DFT results

1. RuO3(OH)(ads) → RuO4(ads) + H(ads) on Al-terminated RuAl(100): harmonic transition-state theory on optB88-vdW//rev-vdW-DF2 (remark: the same calculation in rev-vdW-DF2 missed its lab check on barriers) log10(kf/s⁻¹) at 200 °C 0.2, log10(kf/s⁻¹) at 300 °C 2.3, log10(kf/s⁻¹) at 400 °C 3.8
2. amorphous InGaZnO4 (cooled at 270 K/ps), Ga atom (bonded to 4 O; 3.61 Å from the defect) at an O vacancy (charge +2; the missing O was bonded to 1 In, 1 Ga and 2 Zn; nearest metals Ga at 2.2 Å, In at 2.4 Å, Zn at 2.7 Å, Zn at 2.9 Å and Ga at 3.3 Å): HSE06 on r2SCAN geometries (remark: such values missed their lab check; a learned potential made the glass) ⁷¹Ga NMR quadrupolar coupling parameter C_Q 7.7 MHz
3. an O vacancy with added N near the interface of HfO2 on Si(001), 0.3 Å into the amorphous HfO2 from interface 1, the upper (001) face of Si against HfO2: HSE06 hybrid DFT (remark: one site in one model; the defect moves or rebonds away from this site; a nearby site is lower; includes a wider rearrangement of the stack; not checked against measurements) dissociation energy to release a free N atom with the Fermi level at the VBM of Si (positive if bound) 7.32 eV, N detachment energy to a free atom (electron chemical potential at Si midgap, positive if bound) 6.75 eV
4. a-In2O3, O atom (of a hydroxyl; neighbours In at 2.18 Å (which has 5 O), In at 2.20 Å (6 O), In at 2.25 Å (5 O); H at 0.972 Å; 0.97 Å from the defect) at interstitial H (charge +1; as a hydroxyl; nearest metals In at 2.6 Å, In at 2.6 Å, In at 2.7 Å, In at 3.1 Å and In at 3.3 Å): r2SCAN with a full core hole (remark: such values missed their lab check; a learned potential made the glass) O K-edge XAS onset shift vs. the same atom in the defect-free structure 2.34 eV, O K-edge XAS centroid shift vs. the same atom in the defect-free structure 1.03 eV
5. (112) facet of tetragonal MoSi2, Si-terminated, with adsorbed OH, supercell area of 1.24 nm²: rev-vdW-DF2 (remark: not checked against measurements; the surface itself rearranges) mean energy of formation per adsorbate from H2O(g) and H2(g) at 6.5 per nm² -1.19 eV, mean energy of formation per adsorbate from H2O(g) and H2(g) at 9.7 per nm² -1.08 eV, mean energy of formation per adsorbate from H2O(g) and H2(g) at 11.3 per nm² -1.04 eV, mean energy of formation per adsorbate from H2O(g) and H2(g) at 12.9 per nm² -1.02 eV
6. SiI2 adsorbed on Cu(111): detailed balance with unit sticking on optB88-vdW//rev-vdW-DF2 (remark: the same calculation in rev-vdW-DF2 missed its lab check on binding energies; some starts fell apart, so it may be short-lived) log10(k_des/s⁻¹) at 200 °C -5.9, log10(k_des/s⁻¹) at 300 °C -2.0, log10(k_des/s⁻¹) at 400 °C 0.8
7. m-HfO2, Hf self-interstitial (Hf_i), N↑ − N↓ equivalent to 0 μB at q = +2 and 1 μB at q = +1: HSE06 hybrid DFT ε(+2/+1) − Ev 4.29 eV, Ec − ε(+2/+1) 1.43 eV
8. the reaction SiH3I* → SiH3* + I* on Si-terminated Mo3Si(110): rev-vdW-DF2 (remark: this method missed its lab check; it probably has a faster way to split) energy barrier for the surface reaction from the adsorbed initial state 0.05 eV, ETS − E(gas-phase reactant) -1.67 eV
9. hydrogen interstitial (H_i) in amorphous Ga-Zn oxide with Ga:Zn = 2:1, +1 charge state, OH with O bonded to Ga (1.90 Å) and Zn×2 (2.11/2.14 Å), d(H···O) = 1.6 Å to the next O: r2SCAN meta-GGA (remark: a learned potential made the glass; this method's wavenumbers just missed their lab check) harmonic wavenumber of the O–H stretching mode 2986 cm⁻¹, d_O-H 1.001 angstrom, net charge on H by Bader partitioning 0.61 e
10. cubic C (space group Fd-3m), Cl substitutional (Cl_C), defect density 1e20 cm-3, -1 charge state, 2 unpaired spins, electron-phonon scattering not included: PBEsol (partly with r2SCAN force constants) + T-matrix and Boltzmann transport (remark: the same calculation in r2SCAN missed its lab check on dopants that give free carriers; leaves out scattering by the defect's spin or reorientation; from a small supercell, whose images affect the defect strongly; the force constants are rough) lattice thermal conductivity κL at 300 K in the mass-only approximation for defect scattering 892 W m-1 K-1, κ_lat at 300 K with the defect modeled as a pure force-constant perturbation 651 W m-1 K-1
11. α-cristobalite SiO2(101) terminated by 4.9 non-geminal single silanol groups per nm², reaction O-SiMe3* + H → O-SiMe2* + CH4 (ligand's removal by a hydrogen atom; following O-H* + SiMe3(NMe2) → O-SiMe3* + HNMe2; the grafted Si is bonded to one O of the surface), 1.63 nm² supercell: r2SCAN+rVV10 Bader net atomic charge on the reacting Si atom, transition state 2.66 e, Bader net atomic charge on the reacting C atom, transition state -0.36 e, Bader net atomic charge on the reacting H atom, transition state -0.13 e
12. AlHCl2 adsorbed on Al3Sc(111) exposing both Al and Sc atoms: detailed balance with unit sticking on optB88-vdW//rev-vdW-DF2 (remark: the same calculation in rev-vdW-DF2 missed its lab check on binding energies) log10(k_des/s⁻¹) at 200 °C -1.1, log10(k_des/s⁻¹) at 300 °C 2.0, log10(k_des/s⁻¹) at 400 °C 4.1
13. Ir2Si (space group Pnma), r2SCAN structure, axes b < a < c: PBEsol + Boltzmann transport with a constant mean free path (remark: not checked against measurements) transverse orbital magnetoresistance Δρ/ρ at Bλ = 100 T nm (averaged over three axes) 1.7 %, transverse orbital magnetoresistance Δρ/ρ at Bλ = 1000 T nm (averaged over three axes) 43 %, longitudinal orbital MR ratio [ρ(B) − ρ(0)]/ρ(0) at Bℓ = 100 T nm, three-axis mean 0.92 %, longitudinal orbital MR ratio [ρ(B) − ρ(0)]/ρ(0) at Bℓ = 1000 T nm, three-axis mean 21 %
14. Mo(321) with adsorbed Mo(CH3)Cl: rev-vdW-DF2 net Bader charge of the adsorbate -0.77 e, ΔΦ_ads at an area of 1.11 nm² per adsorbate -0.15 eV, highest harmonic vibrational frequency of the adsorbate 2881 cm⁻¹
15. bare Ru(0001) surface, band of the C-H stretch of CH bonded to two C and Ru (the higher in wavenumber of 2 such; 3 modes per cell) at the reacting site after the step aniline → NHPh* + H* (aniline dissociates at a bond to H), 1.0 nm² surface cell: DFT (PBEsol) (remark: the product may have lower forms) average bond length for the stretching mode 1.097 angstrom
16. gaseous CFClI2⁺, doublet, rearranged, cation of: chlorofluorodiiodomethane: ωB97X-D3(BJ) Hirshfeld charge of the carbon atom 0.06 e, Hirshfeld charge of the fluorine atom -0.01 e, Hirshfeld charge of the chlorine atom 0.11 e, charge on each iodine atom by Hirshfeld partitioning 0.42 e, spin population (Hirshfeld) of the carbon atom 0.02, spin population (Hirshfeld) of the fluorine atom 0.00
17. Si-I, vanadium interstitial, N↑ − N↓ equivalent to 4 μB at q = +1 and 5 μB at q = 0: HSE06 hybrid DFT (remark: the spin is unsure; this level is far from its measurements; such barriers missed their lab check, and real ones can be far lower) classical electron trapping barrier from configuration-coordinate potential energy curves, defect charge +1 before capture 0.15 eV, Marcus-theory energy barrier to electron capture, initial charge +1 0.13 eV
18. fluorinated anatase TiO2(101), with 5.2 terminal F and 5.2 bridging F per nm², etch step *TiF2 + *O + HF(g) + H2O(g) → *TiF2-F + *O-H + H2O(g) (HF splitting its H-F bond over TiF2 and O, with H2O as the proton's relay), 1.16 nm² supercell: r2SCAN+rVV10 (remark: the saddle covers only a later part of the step) QTAIM charge of the reacting Ti atom in the transition state 2.43 e, QTAIM charge of the reacting F atom in the transition state -0.69 e
19. hexagonal tantalum nitride (TaN) (space group P-6m2), WC-type crystal, 1D strain normal to (0001), transverse cell dimensions held constant: r2SCAN meta-GGA length of the most stretched Ta–N bond at 0% tensile strain 2.226 angstrom, length of the most stretched Ta–N bond at 1.2% tensile strain 2.237 angstrom, length of the most stretched Ta–N bond at 3% tensile strain 2.254 angstrom, length of the most stretched Ta–N bond at 6% tensile strain 2.283 angstrom, length of the most stretched Ta–N bond at 9% tensile strain 2.312 angstrom, length of the most stretched Ta–N bond at 12% tensile strain 2.341 angstrom
20. dissociative ionization of gaseous GaH2(OH) into GaH(OH) + H⁺ + 2 e⁻ by electron impact: B2GP-PLYP-D3(BJ)//ωB97X-D3(BJ) (remark: not checked against measurements) thermochemical threshold Eth(0 K) 16.86 eV
21. SiMe2(NMe2)2 adsorbed on a free monolayer of h-BN, molecularly adsorbed at 0.74 per nm²: HSE06-D3//r2SCAN+rVV10 (remark: not checked against measurements) adsorbate binding energy Eb (more negative = stronger binding) -0.52 eV
22. cubic Pt-Al compound PtAl (space group P213), self-supporting film (orientation (100), thickness 0.24 nm), 2 atomic planes, top and bottom Al/Pt-terminated and truncated 0.92 Å above the next Al/Pt plane: RPBE on rescaled r2SCAN geometries (remark: not checked against measurements) energy per atom relative to the bulk crystal at 0 K 0.813 eV/atom, effective surface energy γ_eff at 0 K (excess energy per nominal area) 1.07 J m⁻²
23. wurtzite-phase Al0.67Sc0.33N in which 4.17% of the anions are replaced by carbon and 4.17% by oxygen, zero pressure, one Al32Sc16C2N44O2 SQS, single-domain state: r2SCAN+rVV10 clamped-ion contribution to the piezoelectric constant e33 -0.48 C/m², ion-relaxation contribution to e33 3.09 C/m², clamped-ion elastic modulus C33 360 GPa
24. aqueous cleavage of the Si-O bond of Si(OSi(OH)3)2F-OSi(OH)3 (a cluster model of SiO2) by water (helped by H3PO4), microsolvated by 3 extra waters, 1 mol/L etchant, associative route: ωB97M-V/SMD//B3LYP-D4 (remark: this method missed its lab check) gas-phase ΔEel part of the activation Gibbs energy at 25 °C -57.2 kJ/mol, solvation part of ΔG_act (continuum model, T = 25 °C) 36.2 kJ/mol, zero-point component ΔE_ZPE of the Gibbs activation energy at 25 °C 18.1 kJ/mol, thermal contribution to the activation enthalpy (excluding zero-point energy) at 25 °C -7.5 kJ/mol, entropic contribution (−TΔS‡) to the Gibbs free energy of activation at 25 °C 77.1 kJ/mol